Calculated properties

We ran HSE06 on Ge4 Pd1 Pt3 Zr4 (space group P-43m) and found that its density is 9.649 g/cm³, its mean distance to the nearest neighbour is 2.656 Å, its lattice constant a is 6.143 Å and its mean distance from the Zr site to its 4 nearest neighbours is 2.660 Å.